Simulation summary

crystal; symmetry; functional; remark; largest local magnetic moment (spin contribution) [μ_B]
CaMn2O5Sr; Pmmm; PBEsol; doubtful; 2.720
Ca2FFeO3; P4/nmm; r2SCAN; -; 3.910